LaNiSb (F-43m) / the relaxation of a second structure type (r2SCAN) / change in DFT band gap on transformation to the ZrBeSi-type structure -0.57 eV / volume difference of the ZrBeSi-type polymorph relative to the original structure -0.7 %
AsCuMg (F-43m) / the relaxation of a second structure type (r2SCAN) / change in DFT band gap on transformation to the ZrBeSi-type structure 0.00 eV / volume difference of the ZrBeSi-type polymorph relative to the original structure 0.8 %
CeNiSb (F-43m) / the relaxation of a second structure type (r2SCAN) / change in DFT band gap on transformation to the ZrBeSi-type structure 0.00 eV / volume difference of the ZrBeSi-type polymorph relative to the original structure 0.0 %
half-Heusler PdSbY (F-43m) / the relaxation of a second structure type (r2SCAN) / change in DFT band gap on transformation to the ZrBeSi-type structure -0.29 eV / volume difference of the ZrBeSi-type polymorph relative to the original structure -3.5 %
α-LiMgP / the relaxation of a second structure type (r2SCAN) / change in DFT band gap on transformation to the ZrBeSi-type structure -1.45 eV / volume difference of the ZrBeSi-type polymorph relative to the original structure -8.8 %
half-Heusler BiRhZr / the relaxation of a second structure type (r2SCAN) / change in DFT band gap on transformation to the ZrBeSi-type structure -1.14 eV / volume difference of the ZrBeSi-type polymorph relative to the original structure -10.0 %